Calculated properties

WF6 on β-Si3N4(0001) with surface coverages of 6.0 NH2/nm² and 6.0 NH/nm², molecular adsorption, coverage 0.67 nm⁻² by r2SCAN+rVV10 -> shortest W-N bond length between adsorbate and surface 2.21 Å, closest H···F hydrogen-bonding contact, surface N-H as donor 2.15 Å, maximum change in W–F bond length upon adsorption 0.050 Å
clean TiN(100) with adsorbed WF6, molecular adsorption, coverage 0.86 nm⁻² by vdW-DF2 -> shortest W-N bond length between adsorbate and surface 2.09 Å